the product complex formed when Sb(N(CH3)2)3 is protonolyzed by CH3OH in the gas phase to Sb(N(CH3)2)2(CH3O) and HN(CH3)2 (total electron spin 0) was studied in ωB97X-D3(BJ), where its entropy with respect to the infinitely separated reactants (298 K, 1 bar) equals -148.9 J/(mol K) and its net charge of the first reactant fragment from Hirshfeld population analysis equals 0.11 e. Within HISS, a magnesium substitutional on germanium (Mg_Ge) in α-quartz GeO2 in P3_121 (spin magnetic moments of 1 and 0 μB in charge states -1 and -2, respectively) (remark: such values missed their lab check) is found to have a lattice relaxation energy in charge state -1, starting from the relaxed structure of charge state -2 of 1.30 eV, a HR factor, q = -1, starting at the q = -2 geometry of 39, an accepting-mode phonon energy ħΩ for charge state -1, along the -1/-2 configuration coordinate of 28 meV, a lattice relaxation energy in charge state -2, starting from the relaxed structure of charge state -1 of 1.52 eV, a HR factor, q = -2, starting at the q = -1 geometry of 39 and an accepting-mode phonon energy ħΩ for charge state -2, along the -1/-2 configuration coordinate of 34 meV. Within harmonic transition-state theory on r2SCAN+rVV10//rev-vdW-DF2, SiI3* dissociation to SiI2* and I* on NiSi(010) with mixed Ni/Si termination (indexed with b < a < c) (remark: the same calculation in rev-vdW-DF2 missed its lab check on barriers; an adsorbate has partly split) is found to have a log₁₀ of the forward rate constant kf (s⁻¹) at 200 °C of 10.9, a log₁₀ of the forward rate constant kf (s⁻¹) at 300 °C of 11.1 and a log₁₀ of the forward rate constant kf (s⁻¹) at 400 °C of 11.3. Within PBEsol on HSE06 geometries, N on O's site next to N on O's site in θ-Al2O3 in C2/m (charge +1, spin 1/2, on the O site with 3 Al at a mean 1.79 Å and the O site with 3 Al at a mean 1.79 Å, about C2h symmetry) (remark: this charge is never the stable one) is found to have a total spin population on the Al atoms of 0.12 electrons, a total spin population on the N atoms of 0.72 electrons and a total spin population on the O atoms of 0.16 electrons. A germanium substitutional on selenium (Ge_Se) in ordered Mg0.25Zn0.75Se in P-43m (ordered alloy) was studied in DFT-r2SCAN (remark: the spin is unsure; this charge state isn't settled), where its Ge site-projected magnetic moment inside the PAW augmentation sphere, defect charge +1 equals 0.26 μ_B and its Ge site-projected magnetic moment inside the PAW augmentation sphere, defect charge -1 equals 0.28 μ_B. Within DFT-HSE06, C on Y's site in orthorhombic YF3 in Pnma (remark: the host's gap may be too narrow; this method missed its lab check) is found to have a (1−/1+) transition level above the valence band of 5.22 eV, a (1−/1+) transition level below the conduction band of 5.01 eV, a (2−/1−) double acceptor level above the valence band of 6.29 eV, a (2−/1−) double acceptor level below the conduction band of 3.94 eV, a (3−/2−) triple acceptor level above the valence band of 7.06 eV and a (3−/2−) triple acceptor level below the conduction band of 3.17 eV. The nitrogen-vacancy pair (N_B–V_B) in hexagonal BN (at the measured lattice, charge -2, spin 1/2, about C1 symmetry, nucleus: N with 3 B at 1.43 to 1.46 Å, 2.85 Å from the atom with the most spin) was studied in r2SCAN on HSE06 geometries, where its CQ(¹⁴N) equals 0.20 MHz and its ∫(ρ↑ − ρ↓) dV over the atom's Voronoi cell equals 0.030 electrons. Within LAK on r2SCAN geometries, an O atom (bonded to 2 Ga; to 1 In and 2 Ga without the defect; 3.68 Å from the defect) at an O vacancy holding two H (charge +2; as one H on metal and a hydroxyl; the missing O was bonded to 2 In and 1 Ga; nearest metals Ga at 1.9 Å, In at 2.7 Å, Ga at 3.0 Å, Ga at 3.2 Å and In at 3.4 Å) in amorphous InGaO_x (In/Ga = 1/2) (remark: such values missed their lab check; a learned potential made the glass) is found to have a C_Q (e²qQ/h) of ¹⁷O of 3.67 MHz.